Formula & Space group & System & Theory & Remark & Result \\
\hline
In4PAs2Sb & R3m & +1% biaxial strain in the (0001) plane & DFT (PBEsol) & - & elastic strain energy 1.938 meV/atom; half-trace of the in-plane stress tensor (compression negative) 1.058 GPa \\
W$_2$S$_3$Se & No. 164 & - & optB88-vdW & doubtful: it includes the strain energy of another functional's geometry & E$_{form}$ -0.9 eV per atom \\
HgInGaTe4 & I-4 & +2.25% biaxial strain in the (001) plane, other dimensions held & r2SCAN meta-GGA & - & effective mass of electrons 0.11 m_0 \\
Mg$_3$Zn$_3$SSe$_5$ & No. 8 & (001) in-plane biaxial strain of +1.5% & DFT-LDA & - & hole eff. mass (directional harmonic avg.) 0.373 m_0; elastic strain energy 3.438 meV/atom; half-trace of the in-plane stress tensor (compression negative) 1.537 GPa \\
Sc2PbSnO6 & Pmn21 & - & DFT (PBE) & - & effective mass of electrons 3.44 m_0 \\
Ti6GaPb & Pm-3 & - & MACE-MPA-0 (machine-learned potential) & without LO-TO splitting & highest Γ-point phonon frequency 303 cm^-1 \\
Cs$_2$YAgCl$_6$ & No. 139 & - & DFT (PBEsol) & - & cell volume per atom 29 Å3/atom \\
ZrS$_2$ & - & ultrathin sheet, biaxial in-plane strain ε = +1.5% & DFT-LDA & - & electron affinity (EA) 5.5 eV \\